Relaxed structures from a DFT study of a Si vacancy near the interface of nitrided SiO2 on the polar faces of 4H-SiC

They can include metastable forms and reference structures, such as a clean host or a free molecule. Learned potentials proposed many of the starting structures, and made any amorphous part.

A periodic cell (C83H3N13O62Si121, charge +2), relaxed in r2SCAN:
282
Lattice="11.0972 0 0 -0.4268 11.089 0 -0.4669 -0.38 26.8402" pbc="T T T"
C 7.983 0.705 0.536
C 0.205 7.949 0.647
C 2.024 2.065 0.714
C 3.283 7.29 0.687
C 10.126 2.943 0.791
C 6.336 6.514 0.752
N 5.004 1.38 0.927
C 1.212 5.063 0.863
N 8.364 8.787 0.856
N 5.404 9.571 0.868
N 2.449 10.255 0.943
N 10.543 10.981 0.867
N 7.092 3.608 0.975
N 4.191 4.286 0.981
N 9.245 5.825 1.009
Si 10.042 9.294 1.213
Si 7.101 10.013 1.221
Si 1.575 0.331 1.333
Si 9.726 1.14 1.278
Si 6.68 1.903 1.339
Si 5.023 7.855 1.264
Si 1.99 8.556 1.308
Si 3.754 2.59 1.355
Si 0.76 3.336 1.414
Si 8.773 4.133 1.419
Si 5.84 4.778 1.431
Si 2.943 5.517 1.417
Si -0.163 6.255 1.441
Si 8.045 7.079 1.38
Si 4.14 10.764 1.351
C 10.124 9.241 3.124
C 1.571 0.378 3.249
C 9.688 1.13 3.207
C 6.712 1.855 3.24
C 4.985 7.776 3.194
C 1.983 8.502 3.227
C 7.134 10.026 3.181
C 4.145 10.734 3.249
C 3.711 2.589 3.262
C 0.742 3.344 3.29
C 8.831 4.085 3.298
C 5.858 4.83 3.306
C 2.88 5.566 3.291
C -0.124 6.3 3.312
C 7.981 7.065 3.279
Si 9.693 7.568 3.833
Si 6.687 8.298 3.843
Si 0.693 9.737 3.8
Si 8.855 10.472 3.768
Si 6.284 0.14 3.869
Si 3.286 0.865 3.883
Si 0.3 1.617 3.869
Si 8.408 2.346 3.88
Si 5.429 3.087 3.894
Si 2.454 3.83 3.905
Si 10.542 4.572 3.912
Si 7.562 5.329 3.913
Si 4.582 6.063 3.897
Si 1.593 6.786 3.892
Si 3.7 9.011 3.853
C 6.319 0.115 5.78
C 3.264 0.837 5.787
C 0.304 1.636 5.768
C 8.438 2.308 5.783
C 5.442 3.085 5.789
C 2.45 3.836 5.793
C 10.541 4.628 5.799
C 7.594 5.353 5.802
C 4.58 6.063 5.789
C 1.592 6.788 5.787
C 9.742 7.792 5.803
C 6.665 8.279 5.759
C 3.652 9.011 5.771
C 0.474 9.676 5.786
C 9.014 10.312 5.764
C 10.109 9.262 5.936
Si 1.518 0.357 6.382
Si 9.741 1.061 6.378
Si 6.721 1.847 6.414
Si 3.72 2.589 6.405
Si 0.736 3.371 6.399
Si 8.847 4.079 6.401
Si 5.864 4.834 6.415
Si 2.881 5.559 6.408
Si -0.119 6.382 6.394
Si 7.989 7.114 6.4
Si 4.959 7.784 6.41
Si 1.93 8.504 6.407
Si 7.179 9.952 6.389
Si 4.148 10.717 6.407
C 1.56 0.332 8.27
C 9.701 1.051 8.265
C 6.714 1.857 8.303
C 3.728 2.596 8.284
C 0.729 3.348 8.28
C 8.832 4.078 8.274
C 5.857 4.828 8.304
C 2.872 5.569 8.288
C -0.157 6.36 8.278
C 8.013 7.071 8.299
C 4.981 7.785 8.303
C 1.958 8.534 8.312
C 7.178 9.988 8.29
C 4.152 10.725 8.305
Si 7.987 0.629 8.944
Si 5.001 1.367 8.943
Si 2.028 2.084 8.888
Si 10.101 2.83 8.87
Si 7.132 3.59 8.94
Si 4.144 4.328 8.948
Si 1.163 5.11 8.894
Si 9.266 5.797 8.939
Si 6.266 6.554 8.945
Si -0.105 -0.086 9.006
Si 3.276 7.279 8.962
Si 0.303 8.014 9.028
Si 8.392 8.763 9.009
Si 5.427 9.49 8.952
Si 2.44 10.239 8.962
C 2.041 2.066 10.744
C 10.085 2.828 10.714
C 1.159 5.112 10.749
C 7.99 0.633 10.834
C 4.994 1.369 10.833
C 7.138 3.598 10.829
C 9.272 5.799 10.835
C 6.279 6.55 10.834
C 5.423 9.487 10.845
C -0.108 -0.103 10.867
C 4.145 4.332 10.852
C 3.277 7.277 10.86
C 0.277 8.022 10.892
C 8.424 8.78 10.861
C 2.428 10.232 10.866
Si 0.731 3.334 11.161
Si 1.605 0.398 11.528
Si 9.7 1.149 11.462
Si 6.698 1.877 11.454
Si 3.706 2.603 11.47
Si 8.863 4.059 11.451
Si 5.865 4.822 11.488
Si 2.844 5.543 11.5
Si -0.127 6.264 11.518
Si 7.99 7.034 11.46
Si 4.989 7.755 11.504
Si 1.998 8.505 11.512
Si 10.121 9.282 11.531
Si 7.116 10.011 11.481
Si 4.148 10.732 11.475
C 0.734 3.331 12.883
C 9.727 1.172 13.348
C 6.685 1.886 13.317
C 8 7.059 13.312
C 3.689 2.613 13.373
C 8.903 4.05 13.364
C 5.905 4.835 13.395
C 2.825 5.506 13.429
C 4.969 7.725 13.417
C 1.97 8.489 13.382
C 10.114 9.316 13.412
C 7.112 10.011 13.356
C 4.141 10.715 13.358
C 1.596 0.418 13.501
C -0.128 6.254 13.455
Si 0.362 1.842 13.914
Si 8.404 2.361 13.945
Si 2.215 3.738 13.9
Si -0.373 4.382 13.922
Si 7.662 5.33 13.942
Si 3.688 8.987 13.946
Si 6.256 0.166 13.969
Si 3.34 0.892 14.022
Si 5.423 3.131 14.005
Si 9.676 7.583 13.986
Si 6.698 8.264 13.989
Si 8.803 10.557 13.974
Si 4.552 5.964 14.067
Si 1.571 6.735 14.103
Si 0.725 9.745 14.1
C 0.74 3.3 15.206
O 7.958 5.455 15.548
H 6.706 8.256 15.468
O 3.642 0.973 15.64
O 8.391 2.194 15.579
O 3.49 8.947 15.563
O 8.553 10.745 15.6
N 6.302 0.416 15.704
O 4.55 5.682 15.7
N 9.502 7.783 15.686
N 5.376 3.11 15.758
N 0.742 9.429 15.834
N 1.64 6.799 15.87
Si 7.923 0.76 16.223
Si 5.058 1.473 16.315
H 0.727 3.272 16.294
Si 2.143 8.439 16.32
Si 8.991 6.321 16.454
O 10.368 5.447 16.692
Si -0.621 8.782 16.723
Si 5.012 4.503 16.75
Si 0.619 6.254 17.192
O 6.13 5.181 17.714
O 0.037 7.684 17.731
O 7.913 0.876 17.796
O 3.912 3.936 17.836
O 8.23 6.773 17.77
O 2.607 8.414 17.839
O 9.761 9.698 17.84
O 4.909 1.528 17.925
Si 6.877 6.351 18.543
O 1.168 5.651 18.61
O 5.96 7.678 18.7
O 0.284 0.653 18.842
Si 3.995 2.6 18.772
O 2.519 1.991 18.982
Si 10.013 10.475 19.237
Si 7.621 0.386 19.305
O 6.027 10.342 19.34
Si 2.475 8.852 19.379
O 2.077 10.418 19.373
Si 1.728 0.738 19.584
O 9.004 -0.244 19.807
Si 5.54 8.836 19.757
O 7.441 5.801 19.944
Si 0.693 6.368 20.033
O 3.951 8.774 20.016
O 10.153 6.209 20.125
O 1.434 7.831 20.1
O 7.413 1.736 20.161
O 4.634 2.83 20.227
O -0.374 9.8 20.567
Si 8.812 5.52 20.761
O 8.935 3.894 20.888
O 1.428 0.851 21.186
O 6.238 8.439 21.154
Si 7.926 2.712 21.361
O 1.217 5.634 21.385
Si 5.133 2.622 21.748
Si 0.214 10.661 21.836
O 6.554 3.382 21.93
O 5.423 1.072 22.149
O 8.573 6.155 22.22
O 7.587 10.429 22.171
O 8.662 1.837 22.516
Si 6.601 9.205 22.512
O 10.53 0.03 22.784
O 3.99 3.125 22.762
O 1.262 9.888 22.808
Si 8.977 0.324 23.001
Si 1.307 5.772 22.985
O 5.297 9.805 23.252
O 2.359 6.913 23.443
Si 5.268 0.235 23.523
Si 7.726 6.619 23.49
O 7.328 8.171 23.477
O 1.832 4.37 23.568
O 6.396 5.709 23.668
O -0.095 6.122 23.706
O 3.712 0.222 23.882
Si 3.191 3.662 24.043
Si 2.033 10.348 24.16
O 8.63 0.014 24.577
O 4.591 7.318 24.733
O 6.131 0.868 24.771
O 4.201 4.679 24.801
Si 5.299 5.859 24.83
O 8.637 6.532 24.809
Si 2.992 7.521 24.788
O 2.565 9.052 24.95
O 1.505 0.122 25.14
O 2.655 2.534 25.081
Si 10.13 6.047 25.059
O -0.056 2.155 25.207
O 8.259 2.377 25.351
Si 7.593 0.872 25.486
O 9.988 4.471 25.462
Si 1.425 1.65 25.664
Si 9.731 2.913 25.8
O 2.515 6.695 26.121
O -0.267 7.129 26.094
O 6.142 5.85 26.213
H 0.788 4.691 26.612

A periodic cell (C83H3N13O62Si121, charge +2), relaxed in r2SCAN:
282
Lattice="11.0972 0 0 -0.4268 11.089 0 -0.4669 -0.38 26.8402" pbc="T T T"
C 7.969 0.72 0.537
C 2.007 2.066 0.734
C 3.266 7.304 0.709
C 0.188 7.966 0.714
C 10.113 2.957 0.801
C 6.334 6.53 0.774
N 4.986 1.39 0.928
C 1.196 5.076 0.891
N 8.357 8.807 0.905
N 5.391 9.585 0.879
N 10.522 10.987 0.916
N 7.079 3.625 0.977
N 4.178 4.296 0.993
N 9.237 5.845 1.033
N 2.429 10.26 0.963
Si 7.084 10.034 1.222
Si 9.705 1.157 1.282
Si 6.661 1.921 1.335
Si 5.014 7.865 1.275
Si 1.973 8.566 1.349
Si 10.019 9.316 1.294
Si 1.559 0.33 1.374
Si 3.738 2.599 1.364
Si 0.747 3.343 1.429
Si 8.76 4.153 1.426
Si 5.828 4.792 1.441
Si 2.931 5.528 1.433
Si 8.045 7.094 1.426
Si 4.118 10.776 1.357
Si -0.176 6.269 1.488
C 9.659 1.169 3.219
C 6.687 1.876 3.235
C 4.982 7.79 3.206
C 7.095 10.053 3.196
C 1.547 0.364 3.293
C 3.694 2.595 3.268
C 0.727 3.344 3.304
C 8.817 4.111 3.3
C 5.851 4.846 3.313
C 2.874 5.572 3.307
C 7.993 7.09 3.326
C 1.959 8.512 3.265
C 10.077 9.287 3.26
C 4.117 10.745 3.251
C -0.137 6.319 3.354
Si 8.785 10.543 3.771
Si 6.239 0.171 3.865
Si 3.262 0.872 3.898
Si 0.283 1.614 3.884
Si 8.373 2.388 3.876
Si 5.407 3.106 3.897
Si 2.441 3.834 3.914
Si 10.531 4.578 3.923
Si 7.553 5.352 3.928
Si 4.577 6.075 3.906
Si 1.589 6.788 3.919
Si 6.687 8.315 3.859
Si 3.691 9.02 3.862
Si 0.666 9.722 3.925
Si 9.705 7.597 3.958
C 6.248 0.171 5.767
C 3.241 0.843 5.793
C 0.253 1.568 5.773
C 8.376 2.371 5.769
C 5.414 3.11 5.788
C 2.433 3.822 5.798
C 10.536 4.584 5.804
C 7.585 5.373 5.809
C 4.59 6.078 5.795
C 1.603 6.775 5.81
C 6.727 8.329 5.768
C 3.691 9.013 5.775
C 9.79 7.747 5.91
C 0.524 9.625 5.895
Si 1.528 0.33 6.435
Si 9.63 1.142 6.378
Si 6.677 1.886 6.422
Si 3.707 2.59 6.418
Si 0.724 3.329 6.414
Si 8.828 4.103 6.415
Si 5.861 4.843 6.428
Si 2.892 5.545 6.424
Si -0.082 6.288 6.443
Si 4.995 7.793 6.427
Si 7.069 10.049 6.404
Si 4.116 10.731 6.423
Si 8.014 7.102 6.456
Si 2.023 8.466 6.458
C 10.44 8.946 6.59
C 10.174 9.203 8.069
C 9.685 1.056 8.237
C 1.602 0.353 8.285
C 6.709 1.856 8.302
C 3.738 2.591 8.289
C 0.741 3.314 8.281
C 8.834 4.071 8.276
C 5.858 4.815 8.309
C 2.891 5.548 8.295
C -0.116 6.282 8.295
C 7.991 7.025 8.316
C 5.01 7.771 8.305
C 2.03 8.493 8.329
C 7.166 9.996 8.268
C 4.153 10.718 8.307
Si 7.986 0.626 8.939
Si 5.003 1.36 8.949
Si 2.046 2.068 8.898
Si 10.104 2.82 8.858
Si 7.136 3.584 8.945
Si 1.184 5.067 8.904
Si 9.28 5.78 8.946
Si 8.447 8.744 8.881
Si 5.431 9.483 8.944
Si -0.517 10.946 8.877
Si 4.157 4.312 8.957
Si 6.281 6.533 8.954
Si 3.313 7.257 8.973
Si 0.343 7.969 8.956
Si 2.45 10.223 8.969
C 2.055 2.052 10.748
C 10.098 2.81 10.701
C -0.102 -0.133 10.787
C 7.997 0.623 10.818
C 5.003 1.355 10.832
C 7.149 3.585 10.828
C 1.179 5.088 10.753
C 9.287 5.781 10.83
C 6.289 6.533 10.836
C 0.29 8.006 10.842
C 8.449 8.771 10.78
C 5.435 9.473 10.833
C 4.16 4.314 10.857
C 3.296 7.255 10.864
C 2.441 10.214 10.862
Si 0.743 3.315 11.159
Si 9.722 1.118 11.425
Si 6.709 1.862 11.449
Si 8.877 4.043 11.444
Si 8.008 7.037 11.428
Si 7.142 9.986 11.444
Si 1.6 0.375 11.497
Si 3.716 2.587 11.475
Si 5.878 4.809 11.49
Si 2.86 5.523 11.506
Si -0.109 6.255 11.498
Si 5.004 7.739 11.503
Si 2.003 8.482 11.493
Si 10.133 9.265 11.472
Si 4.159 10.716 11.47
C 0.742 3.315 12.879
C 9.742 1.151 13.317
C 6.697 1.871 13.309
C 8.015 7.051 13.287
C 7.128 9.994 13.326
C 4.152 10.697 13.35
C 3.701 2.598 13.374
C 8.915 4.035 13.354
C 5.918 4.82 13.393
C 2.837 5.489 13.432
C -0.115 6.241 13.44
C 4.983 7.712 13.413
C 1.978 8.47 13.366
C 10.127 9.299 13.371
C 1.603 0.401 13.48
Si 0.37 1.823 13.901
Si 8.421 2.341 13.925
Si 2.224 3.721 13.899
Si -0.363 4.369 13.912
Si 7.676 5.322 13.924
Si 3.696 8.97 13.934
Si 8.818 10.539 13.943
Si 6.271 0.147 13.952
Si 3.348 0.874 14.011
Si 5.437 3.116 14.003
Si 9.689 7.574 13.962
Si 6.715 8.252 13.971
Si 4.566 5.95 14.065
Si 1.579 6.719 14.096
Si 0.731 9.729 14.073
C 0.744 3.281 15.2
H 6.73 8.251 15.45
O 7.967 5.454 15.532
O 3.654 0.954 15.63
O 8.413 2.173 15.559
O 3.494 8.932 15.551
O 8.567 10.725 15.572
N 6.317 0.399 15.691
O 4.566 5.67 15.698
N 9.511 7.777 15.666
N 5.391 3.094 15.756
N 0.746 9.42 15.813
N 1.643 6.787 15.866
Si 7.94 0.742 16.202
Si 5.07 1.454 16.306
H 0.729 3.254 16.289
Si 2.143 8.43 16.305
Si 8.996 6.321 16.439
Si 5.027 4.49 16.746
O 10.369 5.443 16.692
Si -0.616 8.779 16.705
Si 0.62 6.25 17.191
O 6.14 5.171 17.716
O 0.037 7.684 17.721
O 7.931 0.864 17.777
O 3.923 3.926 17.83
O 8.23 6.775 17.754
O 2.604 8.409 17.827
O 9.771 9.699 17.827
O 4.914 1.515 17.919
Si 6.88 6.356 18.532
O 1.16 5.654 18.619
O 5.956 7.679 18.687
O 0.269 0.661 18.844
Si 3.996 2.587 18.76
O 2.514 1.985 18.958
Si 10.008 10.471 19.228
Si 7.621 0.381 19.283
O 6.02 10.345 19.317
Si 2.47 8.854 19.363
O 2.063 10.417 19.351
Si 1.721 0.739 19.569
Si 5.533 8.841 19.739
O 8.994 -0.264 19.797
O 7.439 5.828 19.945
Si 0.685 6.378 20.039
O 3.945 8.782 20.003
O 7.412 1.731 20.142
O 10.145 6.221 20.128
O 1.432 7.838 20.097
O 4.611 2.815 20.229
O -0.378 9.805 20.566
Si 8.807 5.524 20.757
O 8.925 3.896 20.859
O 6.229 8.456 21.141
O 1.436 0.852 21.176
Si 7.916 2.715 21.338
O 1.194 5.662 21.41
Si 5.122 2.627 21.746
Si 0.211 10.67 21.829
O 6.545 3.389 21.906
O 5.42 1.079 22.152
O 8.574 6.124 22.236
O 7.582 10.441 22.169
O 8.648 1.851 22.506
Si 6.597 9.214 22.5
O 10.527 0.054 22.773
O 3.995 3.136 22.779
O 1.25 9.9 22.815
Si 8.972 0.34 22.992
Si 1.306 5.794 23.009
O 5.298 9.811 23.256
Si 5.263 0.24 23.523
Si 7.723 6.621 23.491
O 2.376 6.923 23.46
O 7.331 8.174 23.453
O 1.833 4.385 23.578
O 6.386 5.723 23.688
O -0.076 6.159 23.765
O 3.707 0.231 23.884
Si 3.19 3.675 24.058
Si 2.025 10.36 24.164
O 8.629 0.036 24.573
O 6.124 0.877 24.773
O 4.197 4.692 24.824
O 8.628 6.553 24.817
O 4.587 7.33 24.791
Si 2.986 7.536 24.812
Si 5.299 5.87 24.858
O 2.56 9.069 24.958
O 1.498 0.136 25.145
O 2.648 2.549 25.099
Si 10.118 6.077 25.098
O -0.062 2.176 25.222
O 8.252 2.396 25.356
Si 7.589 0.889 25.48
O 9.978 4.496 25.489
Si 1.417 1.66 25.678
Si 9.723 2.934 25.809
O 2.479 6.722 26.144
O 6.153 5.86 26.238
O -0.322 7.175 26.153
H 0.763 4.712 26.64

A periodic cell (C83H3N13O62Si121), relaxed in r2SCAN:
282
Lattice="11.0972 0 0 -0.4268 11.089 0 -0.4669 -0.38 26.8402" pbc="T T T"
C 7.987 0.715 0.539
C 2.028 2.077 0.705
C 3.289 7.301 0.69
C 0.212 7.962 0.681
C 10.131 2.957 0.789
C 6.343 6.529 0.759
N 5.007 1.39 0.922
C 1.216 5.076 0.864
N 8.377 8.798 0.881
N 5.404 9.577 0.86
N 2.451 10.264 0.935
N 10.544 10.982 0.888
N 7.097 3.621 0.972
N 4.196 4.299 0.973
N 9.253 5.84 1.008
Si 7.103 10.018 1.246
Si 1.578 0.342 1.349
Si 9.733 1.152 1.296
Si 5.028 7.866 1.281
Si 1.996 8.563 1.325
Si 10.048 9.3 1.285
Si 6.683 1.915 1.35
Si 3.76 2.602 1.36
Si 0.765 3.35 1.421
Si 8.78 4.151 1.431
Si 5.845 4.79 1.439
Si 2.946 5.53 1.427
Si 8.053 7.091 1.408
Si 4.139 10.77 1.359
Si -0.157 6.268 1.47
C 1.579 0.404 3.23
C 9.691 1.158 3.192
C 6.714 1.867 3.242
C 4.993 7.785 3.199
C 1.992 8.506 3.217
C 10.127 9.258 3.21
C 7.128 10.037 3.171
C 4.143 10.744 3.247
C 3.716 2.604 3.257
C 0.747 3.355 3.289
C 8.834 4.104 3.299
C 5.86 4.84 3.305
C 2.884 5.578 3.296
C -0.119 6.309 3.322
C 7.984 7.074 3.285
Si 8.84 10.515 3.83
Si 6.282 0.147 3.874
Si 3.288 0.881 3.886
Si 0.303 1.623 3.872
Si 8.413 2.365 3.885
Si 5.43 3.099 3.898
Si 2.456 3.841 3.911
Si 10.549 4.581 3.925
Si 7.562 5.344 3.926
Si 4.585 6.073 3.906
Si 1.59 6.801 3.909
Si 9.694 7.571 3.929
Si 6.7 8.309 3.859
Si 3.703 9.017 3.862
Si 0.724 9.767 3.866
C 0.875 9.806 5.696
C 8.728 10.614 5.671
C 6.28 0.138 5.779
C 3.305 0.889 5.783
C 0.308 1.628 5.766
C 8.415 2.37 5.781
C 5.438 3.097 5.788
C 2.454 3.841 5.797
C 10.553 4.572 5.807
C 7.552 5.325 5.809
C 4.579 6.065 5.796
C 1.586 6.792 5.802
C 9.645 7.397 5.785
C 6.685 8.282 5.772
C 3.702 9.006 5.773
Si 1.572 0.378 6.393
Si 9.71 1.115 6.39
Si 6.715 1.86 6.412
Si 3.733 2.608 6.411
Si 0.746 3.342 6.409
Si 8.838 4.096 6.41
Si 5.848 4.824 6.424
Si 2.876 5.566 6.418
Si -0.118 6.316 6.438
Si 7.969 7.061 6.445
Si 4.987 7.781 6.421
Si 1.971 8.512 6.43
Si 7.151 9.982 6.412
Si 4.135 10.727 6.411
C 1.583 0.356 8.274
C 9.69 1.096 8.268
C 6.707 1.853 8.305
C 3.732 2.596 8.291
C 0.739 3.327 8.291
C 8.828 4.081 8.285
C 5.843 4.81 8.314
C 2.876 5.554 8.3
C -0.13 6.285 8.307
C 7.964 7.024 8.33
C 4.987 7.769 8.314
C 1.999 8.501 8.326
C 7.125 9.983 8.303
C 4.135 10.719 8.309
C 10.105 9.211 8.51
Si -0.119 -0.117 8.906
Si 7.988 0.618 8.93
Si 4.996 1.358 8.938
Si 2.033 2.068 8.889
Si 10.095 2.829 8.868
Si 7.13 3.583 8.937
Si 1.167 5.078 8.902
Si 9.265 5.793 8.943
Si 8.388 8.745 8.943
Si 5.415 9.487 8.947
Si 4.141 4.317 8.952
Si 6.26 6.532 8.955
Si 3.284 7.271 8.96
Si 0.299 7.987 8.961
Si 2.423 10.225 8.953
C 10.085 2.825 10.719
C -0.111 -0.11 10.841
C 7.986 0.622 10.832
C 4.99 1.356 10.836
C 2.043 2.056 10.752
C 7.136 3.587 10.834
C 1.166 5.09 10.763
C 9.27 5.79 10.846
C 6.268 6.532 10.85
C 5.409 9.475 10.85
C 4.144 4.317 10.863
C 3.278 7.26 10.87
C 0.285 7.995 10.885
C 8.4 8.763 10.855
C 2.421 10.218 10.868
Si 0.731 3.32 11.162
Si 9.706 1.132 11.437
Si 6.697 1.862 11.445
Si 8.863 4.051 11.445
Si 7.983 7.031 11.45
Si 1.589 0.383 11.504
Si 3.702 2.589 11.468
Si 5.862 4.809 11.487
Si 2.844 5.529 11.5
Si -0.121 6.257 11.504
Si 4.983 7.742 11.502
Si 1.987 8.484 11.499
Si 10.114 9.265 11.475
Si 7.112 9.991 11.463
Si 4.137 10.717 11.467
C 0.732 3.316 12.887
C 9.724 1.158 13.339
C 6.682 1.873 13.316
C 7.995 7.046 13.315
C 3.687 2.6 13.379
C 8.9 4.038 13.366
C 5.903 4.821 13.403
C 2.824 5.493 13.44
C 4.966 7.714 13.425
C 1.967 8.476 13.384
C 10.11 9.301 13.39
C 7.106 10 13.351
C 4.134 10.703 13.36
C 1.59 0.406 13.499
C -0.129 6.239 13.46
Si 0.356 1.826 13.909
Si 8.405 2.347 13.932
Si 2.211 3.724 13.902
Si -0.376 4.369 13.915
Si 7.661 5.318 13.937
Si 3.683 8.976 13.941
Si 6.252 0.151 13.956
Si 3.332 0.878 14.016
Si 5.421 3.118 13.999
Si 9.675 7.574 13.967
Si 6.696 8.254 13.983
Si 8.803 10.542 13.952
Si 4.551 5.955 14.065
Si 1.567 6.724 14.097
Si 0.714 9.735 14.078
C 0.733 3.285 15.209
H 6.708 8.25 15.464
O 3.637 0.961 15.643
O 8.389 2.181 15.572
O 7.955 5.441 15.553
O 3.487 8.942 15.565
O 8.553 10.729 15.589
N 6.299 0.402 15.701
O 4.556 5.678 15.707
N 9.503 7.77 15.68
N 5.376 3.097 15.761
N 0.732 9.426 15.829
N 1.636 6.795 15.876
Si 7.922 0.745 16.203
Si 5.056 1.458 16.305
H 0.717 3.26 16.298
Si 2.132 8.441 16.306
Si 8.989 6.313 16.443
Si 5.015 4.492 16.741
O 10.363 5.44 16.713
Si -0.626 8.773 16.71
Si 0.614 6.256 17.19
O 6.127 5.166 17.723
O 0.029 7.684 17.735
O 7.918 0.863 17.781
O 3.915 3.931 17.837
O 8.228 6.766 17.765
O 2.587 8.439 17.834
O 9.75 9.686 17.838
O 4.904 1.514 17.922
Si 6.877 6.345 18.534
O 1.166 5.658 18.616
O 5.961 7.673 18.696
O 0.291 0.641 18.821
Si 3.996 2.592 18.762
O 2.514 1.995 18.98
Si 10.012 10.469 19.223
Si 7.624 0.386 19.288
O 6.034 10.338 19.335
Si 2.472 8.86 19.374
O 2.089 10.43 19.405
Si 1.722 0.744 19.58
Si 5.541 8.833 19.748
O 9.01 -0.232 19.803
O 7.436 5.808 19.945
Si 0.685 6.38 20.031
O 3.952 8.769 20.003
O 7.411 1.74 20.142
O 10.144 6.22 20.121
O 1.433 7.841 20.102
O 4.631 2.817 20.222
O -0.376 9.806 20.562
Si 8.808 5.524 20.758
O 8.934 3.896 20.871
O 6.231 8.441 21.15
O 1.398 0.874 21.177
Si 7.924 2.712 21.345
O 1.196 5.653 21.392
Si 5.133 2.624 21.743
Si 0.204 10.672 21.832
O 6.554 3.39 21.909
O 5.44 1.079 22.148
O 8.576 6.146 22.222
O 7.586 10.429 22.16
O 8.658 1.836 22.497
Si 6.6 9.207 22.508
O 10.519 0.028 22.781
O 3.991 3.129 22.753
O 1.265 9.908 22.793
Si 8.966 0.326 23.003
Si 1.299 5.791 22.995
O 5.301 9.814 23.249
O 2.352 6.933 23.437
Si 5.277 0.245 23.528
Si 7.732 6.617 23.495
O 7.332 8.169 23.46
O 1.839 4.384 23.55
O 6.403 5.707 23.669
O -0.094 6.138 23.728
O 3.715 0.238 23.859
Si 3.191 3.671 24.038
Si 2.036 10.367 24.152
O 8.615 0.014 24.57
O 4.595 7.326 24.687
O 6.136 0.878 24.77
O 4.206 4.687 24.784
Si 5.302 5.87 24.831
O 8.641 6.548 24.81
Si 2.998 7.534 24.783
O 2.579 9.07 24.926
O 1.505 0.141 25.118
O 2.653 2.541 25.063
Si 10.131 6.063 25.09
O -0.054 2.169 25.198
O 8.27 2.376 25.339
Si 7.597 0.876 25.508
O 9.983 4.48 25.452
Si 1.424 1.664 25.672
Si 9.734 2.923 25.811
O 2.534 6.71 26.112
O -0.281 7.156 26.113
O 6.135 5.878 26.21
H 0.792 4.708 26.614
